| Formula | Case | Theory | Remark | Si-Cl distance in the transition state (breaking bond) [Å] | Magnitude of the transition state's imaginary frequency (rigid slab) [cm-1] | Net Bader charge on the adsorbate in the transition state [e] | Zero-point correction to the forward barrier [eV] |
|---|---|---|---|---|---|---|---|
| dissociation of adsorbed Si2Cl6 into adsorbed SiCl2SiCl3 and Cl on the F-covered, Si-terminated NbSi2(10-12) surface (13.7 F nm⁻²) | 1.53 nm² cell | rev-vdW-DF2 | the surface itself rearranges; may include a further rebuilding of the surface | 2.28 | 31 | -0.08 | -0.02 |
| SiCl4(ads) → SiCl3(ads) + Cl(ads) on Ni-terminated δ-Ni2Si(100) (axes b < a < c), O-precovered at 7.6 nm⁻² | 1.05 nm² cell | rev-vdW-DF2 | the layer has a lower arrangement that the search missed; the surface itself rearranges; counts from the reactant's rearranged layer; may include a further rebuilding of the surface | 2.18 | 59 | -0.02 | -0.02 |
| elementary step *SiH2Cl2 → *SiH2Cl + *Cl on the Ni/Si-terminated (010) facet of NiSi in the cell setting with b < a < c | - | rev-vdW-DF2 | the saddle is mainly another motion than the bond's breaking | 3.12 | 21 | -0.83 | 0.01 |